Calculated properties

We ran HSE06 on La substituting for Zr neighboring La substituting for Zr in m-zirconia (charge -1, spin 1/2, about C1 symmetry, nucleus: O with 2 Zr at 2.09 to 2.15 Å and 2 La at 2.39 to 2.40 Å, 2.52 Å from the atom with the most spin) (remark: this charge is never the stable one) and found that its ¹⁷O principal hyperfine coupling constant (smallest in magnitude) is 1.69 MHz, its intermediate-magnitude principal value of the ¹⁷O hyperfine tensor is 1.84 MHz, its ¹⁷O principal hyperfine coupling constant (largest in magnitude) is -24.8 MHz and its core spin-polarisation contribution to A_iso(¹⁷O) is 7.29 MHz. We ran PBEsol on B3-type AlN with cation-site occupancies of 4.17% Sr and 4.17% Ti (zero stress, one Al44Sr2Ti2N48 special quasirandom structure (SQS)) (remark: not checked against measurements) and found that its unit-cell dimension a is 4.431 angstrom. We ran HSE06 on Mg substituting for B in c-boron nitride (charge 0, spin 1/2, about C3v symmetry, nucleus: B with 4 N at 1.50 to 1.59 Å, 3.23 Å from the atom with the most spin, mean of 6 alike) (remark: in a test radical the isotropic part was over 25% off the all-electron value) and found that its A(¹¹B) principal value (smallest in magnitude) is -1.08 MHz, its ¹¹B principal hyperfine component A_2 (intermediate in magnitude) is -2.02 MHz, its ¹¹B hyperfine tensor eigenvalue of largest magnitude is -2.40 MHz and its core spin-polarisation contribution to the ¹¹B Fermi contact term is 0.11 MHz. When Rh substituting for Al in luzonite AlAs4Ga3 (P-43m) (atomically ordered alloy) is calculated with r2SCAN with HSE06 band edges (remark: less sure for a partly filled d or f shell; a charge may not be stable; a lower state may be missing), the (+1/+2) double donor level above the valence band is 0.17 eV and the (+1/+2) double donor level below the conduction band is 1.50 eV. We ran PBEsol on a single Ag adatom at a close-packed step of Al(100) (remark: the same calculation in r2SCAN+rVV10 missed its lab check on metal adatoms) and found that its ΔE_ads at the bottom of the step, from the free atom (negative for exothermic adsorption) is -3.177 eV. We ran B3LYP-D4/C-PCM on the second transition state in the aqueous cleavage of the B-O bond of B(OH)F-OSi(OH)3 (a cluster model of borosilicate glass) by HF with HCl (3 further explicit waters, etchant at 1 mol/L, its parts already together, associative path; at this point: H transfer) and found that its length of the B–O bond to the leaving group is 1.515 angstrom and its unsigned wavenumber of the imaginary mode is 381 cm^-1. We ran CCSD(T)//ωB97X-D3(BJ) on HfCl4⁻ formation through loss of neutral PH3 in DEA to gaseous HfCl4(PH3) (remark: not checked against measurements) and found that its 0 K thermochemical threshold energy is -0.74 eV. When an ordered monolayer of the thiol C11H24OS (R-SH → RS* + ½ H2, R = 11-hydroxyundecyl) on pristine Ta(110) (5.21 molecules per square nanometre, with 2 in the computational cell) is calculated with BEEF-vdW on rev-vdW-DF2 geometries (remark: not checked against measurements), the per-molecule reaction energy ΔE_r (from the uncoated surface and gaseous reactant, ΔE_r < 0 favorable) is -2.94 eV and the bare-substrate work function is 5.01 eV.